{"formula": "cubic MgO (magnesium oxide)", "sg": "Fm-3m, no. 225", "case": "Hg_{Mg}, in its lowest form at each charge", "xc": "HSE06", "remark": "the supercell may bias an open shell's anisotropy; not checked against measurements", "change in charged-state formation energy at E_F = VBM, q = +2, hydrostatic ΔV/V = -1.5% [meV]": 181, "change in charged-state formation energy at E_F = VBM, q = +2, hydrostatic ΔV/V = +1.5% [meV]": -175, "ΔE_f at -2% biaxial strain in the (001) plane, lowest-energy defect orientation, q = +2, E_F = E_VBM [meV]": 448, "ΔE_f at +2% biaxial strain in the (001) plane, lowest-energy defect orientation, q = +2, E_F = E_VBM [meV]": -242, "ΔE_form (-1% strain, uniaxial stress ∥ [110], q = +2, E_F at VBM, most stable orientation) [meV]": 142, "ΔE_form (+1% strain, uniaxial stress ∥ [110], q = +2, E_F at VBM, most stable orientation) [meV]": 15}